First-principles data

When TiTaMo2Si8 (C222, #21) is calculated with vdW-DF-cx (remark: doubtful: it includes the strain energy of another functional's geometry), the enthalpy of formation is -0.50 eV per atom.
When InAlPSb (P3m1, #156) is calculated with PET-OMat-S (machine-learned potential), the enthalpy of formation is -0.22 eV per atom.